{"formula": "SrW4O12 (strontium tungsten oxide)", "sg": "Im-3m, cubic", "xc": "r2SCAN+rVV10", "volume [Å3/atom]": 13.3}
{"formula": "In4BiSb3", "sg": "P-43m", "xc": "r2SCAN+rVV10", "plasmonic quality factor −ε1/ε2 at 250 nm": 0.37}
{"formula": "HfMoN2 (hafnium molybdenum nitride)", "sg": "Pnma, orthorhombic", "case": "(112) facet", "xc": "r2SCAN meta-GGA", "surface energy per unit area [J/m²]": 2.01}
{"formula": "MnGaGe (manganese gallium germanide)", "sg": "P4/nmm, tetragonal", "xc": "r2SCAN+DMFT at 600 K with a fixed double counting", "relative change in resistivity for a tenfold reduction in the assumed scattering rate [%]": 1, "DMFT power factor in the paramagnetic state at 600 K [μW/(cm K²)]": 0.0, "paramagnetic-state electron thermal conductivity at 600 K from dynamical mean-field theory [W m⁻¹ K⁻¹]": 6.1}
{"formula": "BiCuTe2 (bismuth copper telluride)", "sg": "P3m1, trigonal", "case": "temperature: 300", "xc": "r2SCAN meta-GGA", "highest principal lattice thermal conductivity (LTC) at room temperature from an r2SCAN phonon BTE calculation [W m⁻¹ K⁻¹]": 1.30, "isotope-pure κph at room temperature, averaged over directions (BTE, r2SCAN) [W m⁻¹ K⁻¹]": 1.19, "4ph scattering rate Γ_4ph normalised by the total rate for heat-carrying modes at room temperature (BTE with r2SCAN force constants) [%]": 13.7, "Λ50 at room temperature (phonon BTE, r2SCAN) [nm]": 32.2, "lattice thermal conductivity along the a axis at room temperature from the Boltzmann transport equation with r2SCAN [W m⁻¹ K⁻¹]": 1.30, "lattice thermal conductivity along the b axis at room temperature (BTE, r2SCAN) [W m⁻¹ K⁻¹]": 1.30}
{"formula": "YWB4 (yttrium tungsten boride)", "sg": "Pbam, orthorhombic", "xc": "r2SCAN meta-GGA", "elastic shear modulus [GPa]": 206, "Young's modulus [GPa]": 475}
{"formula": "Al3VO6 (aluminum vanadium oxide)", "sg": "R3, rhombohedral", "xc": "r2SCAN+U", "site magnetic moment (max.) [Bohr magnetons]": 1.53, "magnetic polarization J [T]": 0.00, "energy gain of the FM state over the most stable alternative spin configuration [meV per magnetic atom]": -2}
{"formula": "Ag3TaSe4", "sg": "P-43m", "xc": "r2SCAN, of the electrons alone, at long wavelengths", "birefringence δ": 0.000, "refractive index": 2.275}